First-principles data

bare (111) face of platinum, reaction HfCp2Me2 → Hf(C5H5)Me2* + C5H5* (HfCp2Me2 = bis(cyclopentadienyl)dimethylhafnium), 1.07 nm² cell, gas at 10 Pa by transition-state theory on r2SCAN+rVV10 (remark: this method missed its lab check on sticking probabilities; a higher saddle may lie on the way; a lower, reacted state exists; its electronic state is in doubt; the product can fall back, so it assumes a further step that takes 1 s) => log10(r_net / s⁻¹) per site at 150 °C, competing reactions neglected 4.1, log10(r_net / s⁻¹) per site at 250 °C, competing reactions neglected 4.1, log10(r_net / s⁻¹) per site at 350 °C, competing reactions neglected 4.0, log10(r_net / s⁻¹) per site at 450 °C, competing reactions neglected 3.1
amorphous SiO2 with 4.1 OH per nm², trichloro(cyclopentadienyl)hafnium adsorbed, 1.45 nm² cell by transition-state theory on optB88-vdW//r2SCAN+rVV10 (remark: not checked against measurements; one patch of a glass that a learned potential made; the slab has a lower form) => activation energy of non-dissociative desorption at 250 °C (Arrhenius) 1.00 eV, common logarithm of k_des in s⁻¹ for the molecularly adsorbed species leaving intact at 150 °C 7.1, common logarithm of k_des in s⁻¹ for the molecularly adsorbed species leaving intact at 250 °C 9.4, common logarithm of k_des in s⁻¹ for the molecularly adsorbed species leaving intact at 350 °C 10.9, common logarithm of k_des in s⁻¹ for the molecularly adsorbed species leaving intact at 450 °C 12.0
amorphous InGaZnO4, Zn atom (bonded to 3 O; to 4 O without the defect; 2.67 Å from the defect) at an O vacancy holding two H (charge +2; as one H on metal and a hydroxyl; the missing O was bonded to 2 In and 1 Zn; nearest metals In at 2.0 Å, In at 2.3 Å, Zn at 2.7 Å, Ga at 3.4 Å and Ga at 3.6 Å) by r²SCAN (remark: such values missed their lab check; a learned potential made the glass; the structure isn't a minimum in HSE06) => QCC C_Q for Zn-67 50.9 MHz, quadrupolar asymmetry parameter η_Q 0.34
reaction AlCpCl* → AlCl* + (Cp)* on Al-terminated RuAl(100) by optB88-vdW//rev-vdW-DF2 (remark: this method puts whole depositions too far uphill) => reaction energy at infinite separation of the adsorbed species 0.09 eV
amorphous Al₂O₃ with 7.2×10¹⁴ OH/cm², Mo(C6H6)2 adsorbed on a full inhibitor layer of aniline (bound by aniline + OH* → C6H6N* + H2O; 4.5 per nm²), 1.11 nm² cell by HSE06-D3(BJ)//r2SCAN+rVV10 (remark: not checked against measurements; a structure isn't fully relaxed; one patch of a glass that a learned potential made; the slab has a lower form) => energy of molecular adsorption, with negative values meaning bound -0.62 eV
electron-induced cleavage of a free Fe(CO)₂ molecule into neutral Fe(CO), the CO⁺ fragment ion and 2 outgoing electrons by CCSD(T)//ωB97X-D3(BJ) (remark: not checked against measurements; some of this molecule's thresholds have a large triples correction; spin-contaminated; a ground state's spin is unsure) => thermochemical threshold at 0 K 15.65 eV
InP, (Be_In–Hᵢ) defect complex, charge 0, C3v symmetry, local vibrational mode: the 3rd highest of 7 found about its light atoms, a bend or wag of H across its bond to P, 2-fold degenerate by RPBE at r2SCAN's lattice (remark: further local modes may be missing) => harmonic vibrational frequency (64-site supercell, single k-point) 489 1/cm
rutile GeO₂ (space group P4₂/mnm), point defect N_O, charge +2, spin 1/2, about C1 symmetry, nucleus: O with 3 Ge at 1.89 to 1.92 Å, 2.34 Å from the atom with the most spin by PBEsol on HSE06 geometries (remark: this charge is never the stable one) => isotropic ¹⁷O HFCC -7.80 MHz, ¹⁷O axial hyperfine parameter b with A∥ = a + 2b -19.3 MHz, oxygen-17 quadrupole coupling constant (QCC) 6.62 MHz, integrated spin magnetization in the atom's Voronoi volume 0.112 electrons
adsorbate-free Al (111) facet, Cl atom (bonded to Ti; one of 2 alike) of intact adsorbed TiCl4, coverage 0.91 per nm² by RPBE ΔSCF on r2SCAN+rVV10 geometries (remark: not checked against measurements) => Cl 2p3/2 binding energy shift relative to Cl bonded to Ti in gas-phase TiCl₄ (work function of the adsorbate-free surface added) -3.92 eV
surface reaction RuCl₂(CO)₃* + B* ⟶ RuCl(CO)₃* + BCl* on the Ru(0001) slab by optB88-vdW//rev-vdW-DF2 (remark: this method puts whole depositions too far uphill) => reaction energy at infinite separation of the adsorbed species -0.51 eV
single Cd atom on freestanding pristine monolayer MoTe₂ in the 1H phase by HSE06+rVV10 on r2SCAN+rVV10 geometries (remark: the same calculation in r2SCAN+rVV10 missed its lab check) => E_b at the lowest-energy site, relative to the free atom (positive = bound) 0.28 eV, transition-state energy for penetration relative to the free atom 2.78 eV
amorphous HfO₂ with 6.7×10¹⁴ OH/cm², (cyclopentadienyl)tris(dimethylamido)hafnium adsorbed on a full inhibitor layer of ethanethiol (bound by EtSH + OH* → C2H5S* + H2O; 3.3 per nm²), 1.19 nm² cell by transition-state theory on ωB97M-V//r2SCAN+rVV10 (remark: not checked against measurements; one patch of a glass that a learned potential made; with estimated vibrations) => activation energy of non-dissociative desorption at 250 °C (Arrhenius) 0.93 eV, common logarithm of k_des in s⁻¹ for the molecularly adsorbed species leaving intact at 150 °C 8.0, common logarithm of k_des in s⁻¹ for the molecularly adsorbed species leaving intact at 250 °C 10.2, common logarithm of k_des in s⁻¹ for the molecularly adsorbed species leaving intact at 350 °C 11.6
gaseous GaCl(OMe)⁻, singlet, anion of: chloro(methoxo)gallium by ωB97X-D3(BJ) => stockholder (Hirshfeld) charge on Ga -0.04 e, stockholder (Hirshfeld) charge on Cl -0.49 e, methoxy group Hirshfeld charge q(OMe) -0.47 e
hexagonal Si₂Ta (space group P6₂22), O atoms randomly occupying interstitial sites, 3.2 per 100 lattice sites by PBEsol (remark: the interstitials may not be on their most stable site) => density of states at the Fermi level 0.34 states/(eV atom)
gaseous SnCl3Br⁻, doublet, anion of: bromotrichlorotin by ωB97X-D3(BJ) => maximum Hirshfeld atomic spin population for Cl 0.20, Hirshfeld spin density on Br 0.27
pseudomorphic Ru film on the bare ZrN(100) surface by rev-vdW-DF2 (remark: the same calculation in r2SCAN+rVV10 missed its lab check on wetting) => film growth energy per atom for ML 1 with unstrained bulk metal as the reference (negative sign = wetting) 1.63 eV, Δγ = (E_ML/sub − E_sub − N E_bulk)/A 2.49 J/m², first-layer binding energy per atom with respect to isolated gas-phase atoms (positive if bound) 5.53 eV
Ti at the Mo Σ3 (112) symmetric tilt GB with [1-10] tilt axis (bcc), substituting on the most open Mo site, one solute atom per 0.73 nm² by r²SCAN (remark: this method missed its lab check) => solute segregation energy, referenced to a substitutional site in bulk Mo (negative values favour segregation) 0.13 eV
clean TiN(100) surface, reaction Mo(NMe2)4 → C8H23MoN4* + H* (by C-H scission, on the surface's metal atoms; Mo(NMe2)4 = tetrakis(dimethylamido)molybdenum) at a full inhibitor layer of bis(dimethylamino)dimethylsilane (bound by SiMe2(NMe2)2 → SiC4H12N* + C2H6N*; 1.1 per nm²), 1.78 nm² cell, gas at 10 Pa by transition-state theory on rev-vdW-DF2//r2SCAN+rVV10 (remark: not checked against measurements; assumes that the H is carried off; its electronic state is in doubt; other bonds change too; with estimated vibrations) => log10(r_net / s⁻¹) per site at 150 °C, competing reactions neglected -20.6, log10(r_net / s⁻¹) per site at 250 °C, competing reactions neglected -18.0, log10(r_net / s⁻¹) per site at 350 °C, competing reactions neglected -16.1
subsurface interstitial H under the Si-terminated MnP-type RhSi(011) surface, axes b < a < c, 1.3 H atoms/nm², most stable site up to 2.15 Å deep by rev-vdW-DF2 (remark: this method missed its lab check on pure metals) => E_abs = E(host + H) − E(host) − ½ E(H₂, gas) 0.56 eV, energy relative to adsorbed H 0.85 eV
Si₂₇C₁₈O₄₅H₅₄ supercell representing low-k OSG (SiCOH) with 2 terminal methyls per 3 Si, reaction Si-CH3 + HF → Si-F + CH4 of one molecule with one Si-CH3 bond, at one 1.83 Å bond picked as typical, with the attacked Si bonded to 3 O and 1 C, and the leaving C to 3 H and 1 Si at angles of 110°, 110° and 113° to the bond by r2SCAN on r2SCAN+rVV10 geometries (remark: the same calculation in r2SCAN+rVV10 missed its lab check on reaction energies; the glass is a bond-switching model) => final-state energy relative to the free reactant molecule and pristine glass (by-product in the gas phase, negative if exoergic) -1.68 eV
the gas-phase addition MoOF4 + NH3 → Mo(NH2)(OH)F4 by transition-state theory with Eckart tunneling on ωB97M-V//ωB97X-D3(BJ) (ωB97X-V for some structures) (remark: not checked against measurements; may be far slower at low pressure) => log10(k_∞/cm³ molecule⁻¹ s⁻¹) at 100 °C -34.2, log10(k_∞/cm³ molecule⁻¹ s⁻¹) at 200 °C -29.8, log10(k_∞/cm³ molecule⁻¹ s⁻¹) at 300 °C -26.9, log10(k_∞/cm³ molecule⁻¹ s⁻¹) at 400 °C -24.8
reaction Rh(acac)3* → Rh(CH3C(O)CHC(CH2)O)(acac)2* + H* on Rh(111) precovered with 5.7 CO per nm², 1.57 nm² cell, acac: acetylacetonate by rev-vdW-DF2 (remark: this method missed its lab check on clean surfaces' barriers) => transition-state energy relative to the adsorbed reactant 0.40 eV, ΔE_TS relative to the clean surface (gas-phase reference for both) -0.01 eV
Al₂SiO₅ (amorphous), one N2 molecule, at one cell's lowest site, centred 2.49 Å from the nearest atom of the undisturbed glass, closest contact N to O 2.60 Å by r2SCAN+rVV10 (remark: not checked against measurements; a learned potential made the glass; bonds of the glass change; counted from a lower form of the glass) => E_sol (vs. free gas, < 0 if bound) 0.50 eV, E_sol(with ZPE) − E_sol(without ZPE) 0.06 eV
hydrogen-passivated Si(100)-2×1 surface with one hydrogen atom on each dimer atom, etch step (*Si)2(*SiH)CH + HCl(g) → (*Si)(*SiH)CH2 + *SiCl (HCl breaking the C-Si back bond; C in place of the reacting Si atom), 1.18 nm² cell by rev-vdW-DF2//r2SCAN+rVV10 (remark: not checked against measurements) => pre-reaction adsorption energy (negative = favorable) -0.24 eV, product energy minus the sum of the isolated reactant energies -0.30 eV
bare (111) face of copper, reaction Hf(NEtMe)4 → C12H31HfN4* + H* (by C-H scission; Hf(NEtMe)4 = tetrakis(ethylmethylamido)hafnium) at a full inhibitor layer of pyridine (bound by pyridine → C5H4N* + ½ H2; 4.7 per nm²), less one molecule per cell,, 1.48 nm² cell, gas at 10 Pa by transition-state theory on rev-vdW-DF2//r2SCAN+rVV10 (remark: not checked against measurements; with estimated vibrations) => Arrhenius activation energy of the reaction from the adsorbed state at 250 °C 1.78 eV, lg(k/s⁻¹) for the reaction starting from the adsorbed state, 250 °C -4.7, log10 of the reverse rate constant in s⁻¹ at 250 °C 8.3, log10 of the reaction probability per surface collision at 250 °C -17.7
Si₃₆N₂₂C₂₈H₅₄ model of a-SiCN:H at 39 at% H, reaction Si-N + H2O → Si-OH + H-N of one molecule with one Si-N bond, at one 1.75 Å bond picked for a low transition state, with the attacked Si bonded to 1 H and 3 N, and the leaving N to 3 Si at angles of 113° and 122° to the bond by rev-vdW-DF2 on r2SCAN+rVV10 geometries (remark: barely checked against measurements; the glass is a bond-switching model; probably about 0.2 eV too low, to judge by coupled cluster on molecules; the highest of 2 saddles) => TS energy (relative to the isolated molecule and bare glass) 0.50 eV, ΔE‡ relative to the molecule's lowest minimum beside the bond 0.84 eV
4H-SiC (space group P63mc), vacancy of Si next to interstitial H, 4H polytype, charge -3, Cs symmetry by PBEsol at r2SCAN's lattice (remark: further local modes may be missing) => H-C bond distance at the defect site 1.120 Å
tricarbonyl(2,3-dimethylbutadiene)ruthenium adsorbed on bare θ-TaN(0001), ending in Ta, coverage 1.12 per nm², intact by r2SCAN+rVV10 (remark: this method missed its lab check; the surface is metastable, as it has a lower form) => E_ads (negative for stable adsorption) -8.23 eV
a-Ga-Zn-O (cation ratio Ga:Zn = 1:5), O atom (bonded to 1 Ga and 3 Zn; 3.48 Å from the defect) at an O vacancy holding two H (charge +2; as one H on metal and a hydroxyl; the missing O was bonded to 2 Ga and 1 Zn; nearest metals Ga at 1.4 Å, Zn at 1.9 Å, Ga at 2.3 Å, Zn at 3.6 Å and Zn at 3.6 Å) by r²SCAN (remark: such values missed their lab check; a learned potential made the glass; includes a lasting rearrangement of the glass) => ¹⁷O NMR quadrupolar coupling parameter C_Q -3.48 MHz, quadrupolar asymmetry parameter η_Q 0.47
undercoordinated Si site (three C neighbors, one dangling bond) to which F has been added near the boundary between SiO₂ and the polar planes of 4H-SiC (model 2), 0.8 Å into the 4H-SiC from interface 1, the Si face, (0001), of 4H-SiC against SiO2 by r²SCAN (remark: one site in one model; the site was built around H, so may be tight; a lower structure may be missing; not checked against measurements) => fluorine binding energy (positive when bound, relative to the free atom) for a charge-conserving reaction at q = 0 6.22 eV, energy released on capture of an isolated fluorine atom from vacuum (E_F − E_V = 0 in 4H-SiC) 4.95 eV, energy cost of removing the bound F as a free atom with E_F at mid-gap of 4H-SiC 6.22 eV, binding energy with respect to free atomic fluorine for a Fermi level at the 4H-SiC conduction-band edge (positive means favourable) 6.14 eV
first TS in the In-O bond-breaking reaction of HF₂⁻(aq) with the In₂O₃ model cluster InF₂(H₂O)-OIn(OH)₂(H₂O), 3 further explicit waters, etchant at 1 mol/L, a path on which the metal first binds the new group; at this point: In-F forms by ωB97M-V/SMD//B3LYP-D4 => In(central)–O(leaving) Wiberg index 0.43, IAO atomic charge at the In centre 1.66 e, IAO partial charge of the leaving oxygen atom -0.90 e, Wiberg index of the developing In···F bond 0.09
dissociative attachment of a free electron to an isolated SiH molecule to form Si⁻ and H by ωB97M-V//ωB97X-D3(BJ) (remark: not checked against measurements) => thermochemical threshold at 0 K 1.82 eV